## GdAlO3 (P63/mmc)
r²SCAN results
largest atomic moment: 6.85 μB
magnetisation: 0.00 T
lead of parallel spins over the best other order: -5 meV per magnetic atom
measured: GdAlO3 (Pnma): ordered moment 6.1 μB (for Gd, below 0.83 of the Néel temperature, neutron diffraction)